Simulation summary

Q: What does r2SCAN give for Ag2Al6AsP3Te4 (Fmm2)?
A: The formation enthalpy is -0.5 eV atom⁻¹.

Q: What does LDA+U give for the Cs$_{2}$NaCrF$_{6}$ (1 1 0) surface (Fm$\bar{3}$m, #225) (9.2 Å thick film)?
A: The electron affinity (EA) is 2.9 eV.

Task: estimate the r2SCAN result for CuAuLi$_{8}$ (I4$_{1}$/a, #88).
Answer: formation enthalpy -0.1 eV atom⁻¹

Task: estimate the Hartree-Fock result for a neutral S-on-Sn antisite (site 2 of 2) in TiSnS4 (P3m1) (36-atom cell).
Answer: calculated widest gap in the density of states around E$_{F}$ 7.244 eV and calculated energy gap between occupied and unoccupied states 7.244 eV

Q: What does r2SCAN give for a Hf substitutional on Ir ($\mathrm{Hf_{Ir}}$) in IrAl$_{3}$ (P6$_{3}$/mmc, #194) (doped with 12.5% hafnium)?
A: The lattice parameter a is 4.302 angstrom, the length of lattice vector c is 7.917 angstrom, the average bond length at the dopant site (11 nearest neighbors) is 2.728 angstrom and the relative change in volume per atom is 3.754 %.

Q: What does r²SCAN+SOC give for the Y$_{2}$ZrRh$_{3}$ (10$\bar{1}$0) surface (P$\bar{3}$m1, #164) (16.3 Å thick film)?
A: The mean density of states in a window of roughly ±0.2 eV centred on E$_{F}$ is 0.498 states/eV per atom.

Q: What does HSE06 give for the Hg$_{2}$Zn$_{2}$SeTe$_{3}$ (11$\bar{2}$0) surface (P3m1, #156) (10.9 Å thick film) (remark: doubtful: it includes the strain energy of another functional's geometry)?
A: The E$_{surf}$ is 0.1 J m⁻².

Q: What does PET-OMat-S (machine-learned potential) give for Au$_{8}$Ag$_{3}$Ga$_{2}$ (Cmmm, #65)?
A: The VRH shear modulus G is 20.26 GPa, the Young's modulus (Voigt–Reuss–Hill average) is 56.67 GPa, the Poisson's ratio (Hill) is 0.399, the polycrystalline longitudinal sound velocity is 2.987 km s⁻¹, the speed of sound (shear waves, polycrystal) is 1.227 km s⁻¹ and the Debye temperature Θ$_{D}$ from the average sound velocity is 154.0 K.

Q: What does MACE-MPA-0 (machine-learned potential) give for the (110) surface of Nb5Mn (P4/mmm) (9.0 Å film)?
A: The E$_{surf}$ is 2.0 J m⁻².

Task: estimate the SevenNet-0 (machine-learned potential) result for TaFeGe (P$\bar{6}$2m, #189).
Answer: stiffness matrix element C44 69.39 GPa, Poisson's ratio (Hill) 0.400, polycrystalline longitudinal sound velocity 4.537 km s⁻¹, speed of sound (shear waves, polycrystal) 1.853 km s⁻¹ and Debye temperature Θ$_{D}$ from the average sound velocity 257.4 K

Q: What does GW (G0W0@r²SCAN) give for a Sn substitutional on Si ($\mathrm{Sn_{Si}}$) in ZnSiO$_{3}$ (Ibam, #72) (doped with 12.5% tin)?
A: The calculated widest gap in the density of states around E$_{F}$ is 5.681 eV and the calculated energy gap between occupied and unoccupied states is 5.681 eV.

Task: estimate the PBEsol result for the (010) facet of Ca2RhGeSn (No. 12) (8.8-Å-thick slab).
Answer: E$_{surf}$ 1.1 J m⁻²

Q: What does PBEsol give for the TiNbNi$_{2}$Zn$_{2}$ (10$\bar{1}$0) surface (P$\bar{3}$m1, #164) (14.7 Å thick film)?
A: The E$_{surf}$ is 2.6 J m⁻².

Q: What does r²SCAN+D3(BJ)-ATM give for Pd$_{3}$V$_{2}$S$_{8}$ (P$\bar{3}$m1, #164)?
A: The formation enthalpy is -0.7 eV atom⁻¹.

Q: What does SOGGA give for the Zn$_{2}$SeTe (1 1 0) surface (I$\bar{4}$2d, #122) (14.5 Å thick film)?
A: The VBM depth below vacuum is 5.3 eV.

Task: estimate the r2SCAN result for the Ge$_{3}$O$_{4}$ (0 1 0) surface (Pbam, #55) (8.4 Å thick film).
Answer: electron affinity (EA) 3.8 eV

Task: estimate the HSE06+D3(BJ) result for a 2D sheet of Hf$_{2}$VS$_{3}$Se$_{3}$ (Cm, #8) (layer count 1) (remark: doubtful).
Answer: electron affinity (EA) 5.6 eV

Q: What does r2SCAN give for HfTiNbSn (P4mm, #99)?
A: The mean density of states in a window of roughly ±0.2 eV centred on E$_{F}$ is 0.645 states/eV per atom and the mean magnitude of the group velocity on the Fermi surface is 3.966 10⁵ m/s.

Task: estimate the PET-OMAD-S (machine-learned potential) result for Hf$_{2}$N (P$\bar{3}$m1, #164).
Answer: VRH shear modulus G 90.22 GPa, Young's modulus (Voigt–Reuss–Hill average) 229.8 GPa, stiffness matrix element C11 316.0 GPa, stiffness matrix element C12 86.64 GPa, stiffness matrix element C13 99.88 GPa and stiffness matrix element C33 315.8 GPa

Task: estimate the PBEsol result for the WMo$_{2}$CrN$_{4}$ (11$\bar{2}$0) surface (P$\bar{6}$m2, #187) (4.2 Å thick film).
Answer: E$_{surf}$ 2.7 J m⁻²

Task: estimate the PET-OMat-S+D3(BJ) (machine-learned potential) result for a neutral Zn-site vacancy ($\mathrm{V_{Zn}}$) (site 1 of 7) in MgZn$_{7}$O$_{8}$ (Cm, #8) (32-atom host supercell, chemical potentials taken from the elemental phases).
Answer: defect formation enthalpy ΔH$_{f}$ 5.6 eV

Q: What does r2SCAN give for MgCd$_{3}$Ti$_{4}$N$_{8}$ (P1, #1) (remark: doubtful: the cell and its end members may not have kept one structure)?
A: The energy relative to the composition-weighted average of CdTiN$_{2}$ and MgTiN$_{2}$ in their Pna21 forms is 15.00 meV per atom.

Q: What does r2SCAN give for the (11-20) surface of ZrTa2SiC4 (P3m1) (5.0 Å film)?
A: The VBM depth below vacuum is 3.6 eV.

Q: What does HSE06 give for the SrCuBiS$_{3}$ (0 0 1) surface (P2$_{1}$/m, #11) (8.4 Å thick film)?
A: The calculated bandgap is 2.5 eV.